Simulation summary

| crystal | case | theory | remark | result |
|---|---|---|---|---|
| gaseous SnHEt3 | name: triethylhydridotin | CCSD(T)//ωB97X-D3(BJ) | not checked against measurements | vertical ionization energy 9.15 eV; adiabatic ionization energy 8.31 eV |
| gaseous GeMe(OMe)2 | name: dimethoxo(methyl)germanium | CCSD(T)//ωB97X-D3(BJ) | not checked against measurements | vertical ionization energy 7.80 eV; adiabatic ionization energy 6.53 eV; vertical electron affinity 1.25 eV; adiabatic electron affinity 2.03 eV; anion vertical detachment energy 2.71 eV |
| gaseous As(iPr)3 | name: triisopropylarsine | ωB97M-V//ωB97X-D3(BJ) | - | vertical ionization energy 7.95 eV; adiabatic ionization energy 7.37 eV |
| gaseous 1,2,4,5-C6H2F4 | name: 1,2,4,5-tetrafluorobenzene | CCSD(T)//ωB97X-D3(BJ) | - | vertical ionization energy 9.69 eV; adiabatic ionization energy 9.33 eV |